Formula, Case, Theory, Remark, Result
"aqueous cleavage of the Si-C bond of SiF-CH2 at a corner of the cage Si4(CH2)6, whose other corners bear H (a cluster model of SiC) by HF2⁻", "with 3 extra explicit water molecules and 1 M etchant, via an associative route", ωB97M-V/SMD//B3LYP-D4, this method missed its lab check; the change with temperature is unreliable, "Gibbs energy barrier at 80 °C (largest rise from the reactants or any minimum reached first) 168.8 kJ/mol; log10 of the Eyring rate per bond in s⁻¹ (80 °C, 1 mol/L of etchant) -12.1"
the aqueous cleavage of the Si-F bond of SiH2(SiH3)-F (a cluster model of silicon after a halogen's etch) by acid hydrolysis with H3O⁺, "3 further explicit waters, etchant at 1 mol/L, associative path", ωB97M-V/SMD//B3LYP-D4, "this method missed its lab check; the change with temperature is unreliable; probably too high, as the hydronium must stay beside the bond", "Gibbs energy barrier at 80 °C (largest rise from the reactants or any minimum reached first) 81.5 kJ/mol; log10 of the Eyring rate per bond in s⁻¹ (80 °C, 1 mol/L of etchant) 0.8; Gibbs energy barrier at 160 °C (largest rise from the reactants or any minimum reached first) 94.7 kJ/mol; log10 of the Eyring rate per bond in s⁻¹ (160 °C, 1 mol/L of etchant) 1.5"
aqueous oxidation of the Si-Si bond of Si(SiH3)F2-SiH3 (a cluster model of silicon) by peracetic acid with HF, "stepwise oxidation mechanism, with 3 additional explicit waters, etchant as a preformed complex at 1 M", ωB97M-V/SMD//B3LYP-D4, this method missed its lab check; the change with temperature is unreliable, "Gibbs energy barrier at 80 °C (largest rise from the reactants or any minimum reached first) 68.5 kJ/mol; log10 of the Eyring rate per bond in s⁻¹ (80 °C, 1 mol/L of preassociated etchant) 2.7"
the aqueous cleavage of the Ti-N bond of Ti(NH2)3-NHTi(NH2)3 (a cluster model of a nitrogen-rich nitride of Ti) by HF, "3 further explicit waters, etchant at 1 mol/L, a path on which the metal first binds the new group", ωB97M-V/SMD//B3LYP-D4, "this method missed its lab check; the change with temperature is unreliable; the metal has fewer neighbors than in many solids, so may react far more easily than its film; the metal may hold too few waters; ωB97M-V's barriers on metals are below measured ones; forms with a further bridge, which can be much lower, were left out", "Gibbs energy barrier at 80 °C (largest rise from the reactants or any minimum reached first, even off the path) 40.8 kJ/mol; log10 of the Eyring rate per bond in s⁻¹ (80 °C, 1 mol/L of etchant) 6.8"